Simulation summary

| compound | symmetry | system | theory | remark | result |
|---|---|---|---|---|---|
| FeEu3O | Pm-3m, cubic | (110)-plane biaxial strain: -3%, cell clamped out of plane | PBE | doubtful | near-Fermi-level density of states (DOS, window half-width ≈ 0.2 eV) 2.244 states/eV per atom; spin polarisation in the vicinity of the Fermi level 37.65 % |
| MoP | P-6m2 | - | WC | - | near-Fermi-level density of states (DOS, window half-width ≈ 0.2 eV) 0.406 states/eV per atom; average Fermi velocity 6.013 10⁵ m/s |
| MoTe2 (molybdenum(IV) telluride) | - | two-dimensional crystal, strained +1.5% along both in-plane axes | PBE | - | near-Fermi-level density of states (DOS, window half-width ≈ 0.2 eV) 0.233 states/eV per atom; E_strain 5.473 meV/atom; average in-plane stress (tensile positive) 1.542 N/m |
| Pd (palladium) | - | - | r2SCAN+SOC | - | near-Fermi-level density of states (DOS, window half-width ≈ 0.2 eV) 2.123 states/eV per atom; average Fermi velocity 2.894 10⁵ m/s |
| In2Sb2SeTe5 | Cm | on the lattice of Bi2Sb2SeTe5 | LDA | doubtful | near-Fermi-level density of states (DOS, window half-width ≈ 0.2 eV) 0.247 states/eV per atom |
| HfVS2Se2 | P-3m1, trigonal | - | WC | - | near-Fermi-level density of states (DOS, window half-width ≈ 0.2 eV) 0.383 states/eV per atom; spin polarisation in the vicinity of the Fermi level 68.67 %; largest local magnetic moment (spin contribution) 1.304 μB |
| InS (indium(II) sulfide) | Fm-3m, cubic | in the InSe lattice | PBE+D3(BJ) | - | near-Fermi-level density of states (DOS, window half-width ≈ 0.2 eV) 0.551 states/eV per atom |
| Co4Mn2GeSb | R-3m, rhombohedral | - | PBEsol | - | near-Fermi-level density of states (DOS, window half-width ≈ 0.2 eV) 0.411 states/eV per atom; spin polarisation in the vicinity of the Fermi level 18.90 %; largest local magnetic moment (spin contribution) 3.094 μB |
| Ni3Pd3GeSi2 | P-6, hexagonal | - | PBE | - | near-Fermi-level density of states (DOS, window half-width ≈ 0.2 eV) 0.249 states/eV per atom |
| GeTiCSn | Pmm2, orthorhombic | -1% biaxial strain parallel to (001) | LDA | - | near-Fermi-level density of states (DOS, window half-width ≈ 0.2 eV) 0.577 states/eV per atom |
| HfZrNb2Si4 | Pmmm | at 6 GPa | PBE | - | near-Fermi-level density of states (DOS, window half-width ≈ 0.2 eV) 0.490 states/eV per atom |
| Pt2Si (diplatinum silicide) | P63/mmc, hexagonal | - | r2SCAN+rVV10 | - | near-Fermi-level density of states (DOS, window half-width ≈ 0.2 eV) 0.374 states/eV per atom |